[WO2F(OH)3]³⁻(aq), octahedral, S = 1/2 / B3LYP-D4/C-PCM with 12 explicit outer waters / mean W–F bond distance: 2.163 Å / mean W–oxo bond distance: 1.829 Å / mean W–OH bond distance: 2.084 Å / number of H-bonds donated by the solute to the outer waters: 2 / number of H-bonds accepted by the solute from the outer waters: 10